DFT results

[r2SCAN+rVV10] La4Te3 in I-43d: redness minus yellowness (a* − b*) = -21.2
[r²SCAN] VO2(B) in C2/m: redness minus yellowness (a* − b*) = 16.5